HSE06 hybrid DFT gives TiBi (P63/mmc) (started as NiAs type) (remark: doubtful: it includes the strain energy of another functional's geometry) an energy relative to the CsCl type structure of -262.6 meV/atom.
SevenNet-0 (machine-learned potential) predicts that AlNi (R-3m, no. 166) has an energy relative to the CsCl type structure of 226.9 meV/atom.